Crystal & System & Method & Remark & Result \\
\hline
gaseous InCp & name: (cyclopentadienyl)indium & r2SCAN-D4//ωB97X-D3(BJ) & not checked against measurements & vertical ionization energy 8.40 eV; adiabatic ionization energy 7.81 eV \\
gaseous TiH2Cl & name: chlorodihydridotitanium & ωB97M-V//ωB97X-D3(BJ) & not checked against measurements & vertical ionization energy 9.11 eV; ionization energy (adiabatic, cation rearranged) 7.41 eV; EA_v 1.26 eV; AEA 1.61 eV; first VDE of the corresponding monoanion 1.89 eV \\
gaseous FeCpH(CO)2 & name: dicarbonyl(cyclopentadienyl)hydridoiron & B2GP-PLYP-D3(BJ)//ωB97X-D3(BJ) & not checked against measurements & vertical ionization energy 8.32 eV; adiabatic ionization energy 8.08 eV \\
gaseous SbH2 & name: antimony dihydride & PBE0-D3(BJ)//ωB97X-D3(BJ) & not checked against measurements & vertical ionization energy 8.72 eV; adiabatic ionization energy 8.73 eV; EA_v 1.27 eV; AEA 1.30 eV; first VDE of the corresponding monoanion 1.28 eV \\
gaseous Nb(vinyl)F4 & name: tetrafluoro(vinyl)niobium & ωB97M-V//ωB97X-D3(BJ) & not checked against measurements & vertical ionization energy 11.04 eV; adiabatic ionization energy 9.74 eV; EA_v 1.17 eV; AEA 1.84 eV; first VDE of the corresponding monoanion 2.37 eV \\
gaseous n-C4H10 & name: butane & PBE0-D3(BJ)//ωB97X-D3(BJ) & - & vertical ionization energy 11.07 eV; adiabatic ionization energy 10.01 eV \\
gaseous InH2(NHMe) & name: dihydrido(methylamido)indium & B2GP-PLYP-D3(BJ)//ωB97X-D3(BJ) & not checked against measurements & vertical ionization energy 8.40 eV; adiabatic ionization energy 7.84 eV; AEA 0.27 eV; first VDE of the corresponding monoanion 1.00 eV \\
gaseous IrO2 & name: iridium dioxide & CCSD(T)//ωB97X-D3(BJ) & not checked against measurements & vertical ionization energy 10.59 eV; adiabatic ionization energy 10.35 eV; EA_v 3.48 eV; AEA 3.59 eV; first VDE of the corresponding monoanion 3.57 eV \\
gaseous WO(OH)2 & name: dihydroxooxotungsten & ωB97M-V//ωB97X-D3(BJ) & not checked against measurements & vertical ionization energy 8.13 eV; adiabatic ionization energy 7.95 eV; EA_v 0.16 eV; AEA 0.84 eV \\
gaseous SbF2Br & name: bromodifluoroantimony & CCSD(T)//ωB97X-D3(BJ) & not checked against measurements & vertical ionization energy 11.04 eV; adiabatic ionization energy 10.66 eV; EA_v 0.28 eV; AEA 1.49 eV; first VDE of the corresponding monoanion 3.29 eV \\
gaseous Zn(OSiH3) & name: (siloxo)zinc & PBE0-D3(BJ)//ωB97X-D3(BJ) & not checked against measurements & vertical ionization energy 8.96 eV; EA_v 1.78 eV; AEA 2.04 eV; first VDE of the corresponding monoanion 2.41 eV \\
gaseous MgH(OiPr) & name: hydrido(isopropoxo)magnesium & ωB97M-V//ωB97X-D3(BJ) & not checked against measurements & vertical ionization energy 9.33 eV; adiabatic ionization energy 8.81 eV; AEA 0.12 eV; first VDE of the corresponding monoanion 0.70 eV \\